Calculated properties

Crystal, Space group, System, Method, Remark, Result
"IrAl(110) / TaN(0001) (WC type, Ta-terminated) coincidence interface containing interstitial O", -, "one solute atom per 1.14 nm², matched at 9:16 surface cells, rotated by 5.9°, TaN strained by -0.4% and -4.2%", DFT-r2SCAN, "not checked against measurements; an idealized interface, with no sites tried inside the TaN; the host has moments that may be an artifact; the conductor would break within itself first", surface segregation energy of an interstitial solute from bulk IrAl onto the IrAl fracture surface (< 0 when bound) -3.87 eV
"m-ZrO2 (111) slab in vacuum (P21/c, 3 cation layers)", -, bare, r2SCAN+rVV10, not checked against measurements, cation Bader charge averaged over cation layer 1 on both sides (layer 1 = outermost) 2.63 e; cation Bader charge averaged over cation layer 2 on both sides (layer 1 = outermost) 2.67 e
reaction Ir(EtCp)(cod)* → Ir(cyclo[CCH2CH2CHCHCH2CH2CH])(EtCp)* + H* on Ir(111) precovered with 1.2 (EtCp) per nm², -, "1.61 nm² cell, cod: 1,5-cyclooctadiene", RPBE//rev-vdW-DF2, any barrier to entering the layer is left out, "transition-state level on the energy profile, with the gas-phase reactant as zero 1.86 eV"
AlB2-type TaB2, P6/mmm, "(10-10) top surface, current along [-12-10], single crystal with fully diffuse surfaces", r2SCAN + a Boltzmann size-effect model, not checked against measurements; its bulk resistivity comes from a calculation that missed its lab check, "ρ(295 K) of a square wire, w = h = 5 nm 22.9 μΩ cm; ρ(295 K) of a square wire, w = h = 10 nm 17.2 μΩ cm; ρ(295 K) of a square wire, w = h = 20 nm 14.4 μΩ cm"
Ru(0001)-(2×2) with 0.25 ML of O in hcp sites, -, "N atom (in C6H18N3Sn; bonded to 2 C and Sn; N-C 1.45 Å, N-Sn 2.06 Å) of reacted Sn(NMe2)4 (split into C6H18N3Sn (on Ru) and C2H6N (on Ru)), coverage 0.99 per nm²", PBEsol ΔSCF on r2SCAN+rVV10 geometries, "its lab check passed, but had no case like this; other products may be lower", BE(N 1s) relative to the Fermi edge with single-line experimental calibration 397.80 eV
adsorbed H2O on a bare β-Si3N4 (0001) surface, -, "coverage 0.67 per nm², reacted: split into OH (on Si) and H (on N), 1 O-H bond opened", RPBE-D3//r2SCAN+rVV10, "not checked against measurements; the surface is metastable, as it has a lower form; other products may be lower", reactive adsorption energy from the gas (negative if exothermic) -3.62 eV
a vacancy on an outer site of N in free-standing monolayer WSi2N4, -, -, DFT-HSE06, not checked against measurements, ΔH_f(q = 0) vs N2 gas 5.54 eV
amorphous Ga2O3, -, "Ga atom (with a share of the trapped electrons; neighbours O at 1.87, 1.91 and 1.95 Å; nearest metal Ga at 2.52 Å; 1.26 Å from the defect) at an O vacancy (charge 0; the missing O was bonded to 3 Ga; nearest metals Ga at 1.3 Å, Ga at 1.7 Å, Ga at 2.4 Å, Ga at 3.3 Å and Ga at 3.7 Å)", LAK ΔSCF on r2SCAN geometries, not checked against measurements; a learned potential made the glass, ΔE_B(Ga 2p) with respect to the pristine-film Ga average -0.29 eV
SiO2/Si(001) (model 2), -, "Si dangling bond (backed by three Si, a centre of the Pb family) near the interface, 1.3 Å into the Si from interface 2", HISS, one site in one model; one charge is only metastable; the same calculation in HSE06 failed its lab check, "trap energy E_T − E_V for the +1/0 transition, referenced to the Si valence band -0.07 eV"
clean InP(110) surface, -, "C atom (in C2H6Ga; bonded to 3 H and Ga; one of 2 alike) of reacted GaMe3 (split into C2H6Ga (on P) and CH3 (on In)), coverage 0.68 per nm²", r2SCAN ΔSCF on r2SCAN+rVV10 geometries, "its lab check passed, but had no case like this; other products may be lower", C 1s XPS peak position on a binding-energy scale zeroed at the adsorbate-free surface's vacuum level and calibrated with one measured line 288.87 eV
asymmetric 35.4° grain boundary (1 -4 1)/(-11 -4 5) (Σ27) in bcc Ta, -, -, DFT-r2SCAN, -, excess volume per unit interface area 0.19 Å; minimum Ta-Ta internuclear distance 2.61 Å
low-density a-InGaZnO4 (ρ = 5.24 g/cm³), -, "O atom (bonded to 1 In and 2 Ga; 2.94 Å from the defect) at an O vacancy holding one H (charge +1; as H on metal; the missing O was bonded to 2 Ga and 1 Zn; nearest metals Ga at 1.7 Å, Ga at 1.8 Å, Zn at 3.4 Å, Ga at 3.9 Å and In at 3.9 Å)", DFT-r2SCAN, such values missed their lab check; a learned potential made the glass, ¹⁷O NMR quadrupolar coupling parameter C_Q 4.85 MHz; EFG asymmetry parameter η 0.61
clean NiAl(110) surface, -, "O atom (in CO; bonded to C) of reacted Mo(CO)6 (split into C5MoO5 (on Al and Ni) and CO (on Ni)), coverage 1.08 per nm²", PBEsol ΔSCF on r2SCAN+rVV10 geometries, "its lab check passed, but had no case like this; other products may be lower", BE(O 1s) relative to the Fermi edge with single-line experimental calibration 532.39 eV
HfO2, Pca21, "oxygen divacancy, charge +1, spin 1/2, on the O site with 3 Hf at a mean 2.10 Å and the O site with 4 Hf at a mean 2.18 Å, about C1 symmetry, nucleus: O with 4 Hf at 2.12 to 2.29 Å, 2.12 Å from the atom with the most spin", PBEsol on HSE06 geometries, the electron may be partly the host's own, "isotropic hyperfine interaction with the oxygen-17 nucleus -9.22 MHz; oxygen-17 anisotropic hyperfine constant b, defined by A∥ = a + 2b -1.71 MHz; quadrupolar coupling constant χ of oxygen-17 -1.14 MHz; local spin population from Voronoi analysis 0.012 electrons"
the reaction cyclo[C(CH2CH3)CH2CH2CH2CH2]* → cyclo[C(CH2CH3)CH2CH2CH2CH]* + H* on Ni(111), -, -, optB88-vdW//rev-vdW-DF2, not checked against measurements, ΔE_r (each adsorbed species calculated separately) -0.49 eV
reaction SiH3N(CH3)2* → N(CH3)2* + SiH3* on Si-terminated tetragonal MoSi2(112) precovered with 12.1 O per nm², -, 1.24 nm² cell, harmonic transition-state theory on RPBE//rev-vdW-DF2, "the layer has a lower arrangement that the search missed; the surface itself rearranges; may include a further rebuilding of the surface; any barrier to entering the layer is left out; may be too fast, as any rise to the separated fragments isn't counted", "log10(reaction probability per collision from the gas) at 300 °C, site blocking by the layer ignored -17.4"
the Rh adatom on fcc Rh(331), -, "in a larger cell of 180 sites, ideal cut", DFT-PBEsol, not checked against measurements, formation energy relative to the bulk 0.62 eV
gas-phase protolysis MoH2Cp2 + HCl → MoH2CpCl + CpH, -, -, ωB97M-V//ωB97X-D3(BJ), -, quantum tunnelling correction factor at 100 °C from the Eckart model for the highest transition state 1; quantum tunnelling correction factor at 200 °C from the Eckart model for the highest transition state 1; quantum tunnelling correction factor at 300 °C from the Eckart model for the highest transition state 1; quantum tunnelling correction factor at 400 °C from the Eckart model for the highest transition state 1
amorphous InZnO_x (In/Zn = 1/1), -, "Zn atom (bonded to 4 O; 3.54 Å from the defect) at an O vacancy holding one H (charge +1; as H on metal; the missing O was bonded to 3 In and 1 Zn; nearest metals Zn at 1.9 Å, In at 2.2 Å, In at 2.6 Å, In at 2.7 Å and Zn at 2.7 Å)", HSE06 on r2SCAN geometries, such values missed their lab check; a learned potential made the glass, ⁶⁷Zn NQCC (C_Q) 27.1 MHz
amorphous MoO3 with 4.1 OH per nm² (a model of molybdenum's native oxide) versus amorphous HfO2 with 6.7 OH per nm², -, "initial uptake of MoO2Cl2 after the inhibitor 3-hexyne (100 Pa; a layer with a one-molecule gap in each cell wherever it stays), precursor at 10 Pa", transition-state theory on HSE06-D3(BJ)//r2SCAN+rVV10 (no better than guessing on published processes), "r2SCAN+rVV10 missed its lab check on sticking probabilities; first steps on ideal surfaces, not a film's selectivity; one patch of a glass that a learned potential made; the limits are for a further step that takes 1 s or no time; this approach missed its lab check on selectivity; uptake on oxidised Mo is rough", lower bound on log10 of the oxidized Mo:HfO2 uptake-rate ratio at 250 °C -7.9; lower bound on log10 of the oxidized Mo:HfO2 uptake-rate ratio at 550 °C -6.5; upper limit of log10 of the uptake rate on oxidised Mo over that on HfO2 at 250 °C -2.8; upper limit of log10 of the uptake rate on oxidised Mo over that on HfO2 at 550 °C -3.3
4H-SiC, -, "Be on the C site, 4H polytype, quasi-cubic (k) C site, charge -2, no free-carrier scattering, 1e20 defects/cm³, averaged over directions", HSE06 (partly with r2SCAN force constants) + T-matrix and Boltzmann transport, the same calculation in r2SCAN missed its lab check on dopants that give free carriers; the defect's scattering is probably a little low; the change in the bonds probably reaches beyond the atoms calculated, reduction in lattice thermal conductivity at room temperature 38 %; defect-induced thermal resistivity at room temperature 1.3 m K/kW
adsorbate-free Mo(110) surface, -, "ordered monolayer of the carboxylic acid C7H6O2 (R-COOH → RCOO* + ½ H2, R = phenyl), 4.77 molecules per nm², 2 per cell", r2SCAN+rVV10 on rev-vdW-DF2 geometries, not checked against measurements, substrate workfunction (WF) before SAM deposition 4.76 eV
gas-phase ion-pair formation e⁻ + AsH2(NHtBu) → AsH2⁻ + NHtBu⁺ (rearranged) + e⁻, -, -, ωB97M-V//ωB97X-D3(BJ), not checked against measurements, 0 K thermochemical threshold energy 6.22 eV
reaction Si5H12(g) + e⁻ → Si(SiH3)3⁻(g) + SiH3⁺(g) + e⁻, -, -, PBE0-D3(BJ)//ωB97X-D3(BJ), not checked against measurements, 0 K thermochemical threshold energy 8.89 eV
gas-phase reaction Cu(nacnac)(thf) → Cu(nacnac) + THF, -, "nacnac: N,N'-dimethyl-2,4-pentanediiminato, thf: tetrahydrofuran", a collision-limit estimate on PBE0-D3(BJ), not checked against measurements; at the collision or kT/h limit, log10 of an upper bound on the high-pressure rate constant in s⁻¹ at 200 °C 13.0
"polar orthorhombic (Pca2_1) Hf0.5Zr0.5O2, Y on 6.25% of cation sites, Ce on 3.12% of cation sites, compensating O vacancies on 1.56% of O sites", -, "stress-free, one quasi-random Zr15Hf14Y2CeO63 cell, single domain, axis 1 the long one and 3 along the polarization as counted from fluorite", DFT (LDA), not checked against measurements, 33 component of the piezoelectric stress tensor e -1.47 C/m2; 31 component of the piezoelectric stress tensor e -0.72 C/m2; 32 component of the piezoelectric stress tensor e -1.49 C/m2; 15 component of the piezoelectric stress tensor e -0.03 C/m2; 24 component of the piezoelectric stress tensor e 0.74 C/m2
gas-phase reaction BCl2(OiPr) → BCl2(OH) + propene, -, -, r2SCAN-D4//PBE0-D3(BJ), not checked against measurements, ΔH(298 K) of reaction 72.4 kJ/mol
H-covered Si(110), -, "reaction SiHCl(g) + H* → SiH2Cl* (insertion in a surface bond) at a surface Si atom, 1.25 nm² cell", transition-state theory on ωB97M-V//r2SCAN+rVV10 with a CCSD(T) cluster correction, not checked against measurements, log10 of the gas-surface reaction rate in s⁻¹ per free site at a reactant gas pressure of 1 Torr and 400 °C 3.2; log10 of the gas-surface reaction rate in s⁻¹ per free site at a reactant gas pressure of 1 Torr and 600 °C 2.9; log10 of the gas-surface reaction rate in s⁻¹ per free site at a reactant gas pressure of 1 Torr and 800 °C 2.8; log10 of the gas-surface reaction rate in s⁻¹ per free site at a reactant gas pressure of 1 Torr and 1000 °C 2.7; log10 of the rate coefficient in s⁻¹ for crossing the barrier out of the adsorbed state at 400 °C 10.9; log10 of the rate coefficient in s⁻¹ for crossing the barrier out of the adsorbed state at 600 °C 11.2
"amorphous mixed oxide of indium, gallium and zinc in the atomic proportions 5:1:6", -, "O atom (bonded to 4 Zn; 3.14 Å from the defect) at interstitial H (charge +1; as a hydroxyl; nearest metals Zn at 2.4 Å, Zn at 2.4 Å, In at 2.5 Å, Zn at 2.8 Å and In at 2.9 Å)", DFT-r2SCAN, "not checked against measurements; a learned potential made the glass; without the cell's charged background, about 0.2 eV higher per unit of positive charge; with the core hole its sign may differ", O 1s BE shift (initial state only) vs. mean O BE of the defect-free film 0.16 eV; initial-state O 1s core-level binding energy shift relative to the same atom in the defect-free structure 0.07 eV
non-crystalline SiCN hydrogenated to 39 at.% H (cell formula Si36N22C28H54), -, "reaction Si-H + HCl → Si-Cl + H2 of one molecule with one Si-H bond, at one 1.49 Å bond picked for a low transition state, with the attacked Si bonded to 1 H, 1 N and 2 C, and the leaving H to 1 Si, with the molecule beside it, before it reacts", r2SCAN+rVV10, the glass is a bond-switching model, attacked-Si Bader charge 2.84 e; Bader charge q(H) of the leaving atom -0.67 e; QTAIM charge of the molecule's Cl atom -0.38 e; partial charge (Bader) on the transferred H 0.33 e
the gas-phase dissociative ionization e⁻ + InBr3(NHMe2) → InBr2(NHMe2)⁺ + Br + 2 e⁻, -, -, B2GP-PLYP-D3(BJ)//ωB97X-D3(BJ), not checked against measurements, 0 K thermochemical threshold energy 10.10 eV
intralayer interstitial Fe in free-standing monolayer SnS2 (1T phase), -, -, r2SCAN+rVV10, the same atoms are lower as another defect; such values missed their lab check, (+1/0) CTL above the VBM 1.29 eV; (+1/0) CTL below the CBM 0.66 eV; ε(+1/0) vs. vacuum -5.82 eV